DFT results

Ga₂Cu₂Se₃S (C2) by r²SCAN → energy separation between the two highest valence bands 0.07 eV
MgZnO2 (R-3m) by r²SCAN → energy separation between the two highest valence bands 0.00 eV
C₈H₁₃ClN₂O₄Pd (P2₁/m) by r2SCAN+rVV10 → energy separation between the two highest valence bands 0.00 eV
CdTmCsBr₆ (P312) by r2SCAN+rVV10 → energy separation between the two highest valence bands 0.00 eV
Ruddlesden–Popper Pb₂Cs₃Br₇ by r2SCAN+rVV10 → energy separation between the two highest valence bands 0.27 eV
Tm₂SmNa₃Se₆ (C2/m) by r2SCAN+rVV10 → energy separation between the two highest valence bands 0.00 eV
C₁₅H₈F₅NO₃ (P2₁) by r2SCAN+rVV10 → energy separation between the two highest valence bands 0.00 eV
C₁₀H₁₀N₄O (Cc) by r2SCAN+rVV10 → energy separation between the two highest valence bands 0.17 eV
Al(OH)₂I·2H₂O (C2/c) by r2SCAN+rVV10 → energy separation between the two highest valence bands 0.00 eV
Ag3NbTe4 (P-43m) by r2SCAN+rVV10 → energy separation between the two highest valence bands 0.00 eV
C₅HF₄N (Pnma) by r2SCAN+rVV10 → energy separation between the two highest valence bands 0.00 eV
ZrSrNa₂F₈ (I4̄) by r²SCAN → energy separation between the two highest valence bands 0.00 eV
AgRb₃O₃ (P1̄) by r²SCAN → energy separation between the two highest valence bands 0.00 eV
Cr₂YNaO₈ (I4̄m2) by r²SCAN → energy separation between the two highest valence bands 0.07 eV
LaTa2O5N (P21) by r²SCAN → energy separation between the two highest valence bands 0.00 eV
Bi₂Ca₂O₅ (P2₁/c) by r²SCAN → energy separation between the two highest valence bands 0.00 eV
Ag₂TlCsCl₄ (I222) by r2SCAN+rVV10 → energy separation between the two highest valence bands 0.62 eV
CeRb₂Cl₄F₂ (C2/m) by r2SCAN+rVV10 → energy separation between the two highest valence bands 0.07 eV
Cd₂TlCs₂Br₇ (I4/mmm) by r2SCAN+rVV10 → energy separation between the two highest valence bands 0.00 eV
NdSbO4 (P21/c) by r²SCAN → energy separation between the two highest valence bands 0.00 eV
Tb₃Sm₅N₈ (R3̄m) by r²SCAN → energy separation between the two highest valence bands 0.00 eV
C10H8Cl4N2Zn (P-1) by r2SCAN+rVV10 → energy separation between the two highest valence bands 0.07 eV
Ag₂ICl (I4̄2d) by r2SCAN+rVV10 → energy separation between the two highest valence bands 0.00 eV
Sc₂Na₃SbTe₆ (C2/m) by r2SCAN+rVV10 → energy separation between the two highest valence bands 0.20 eV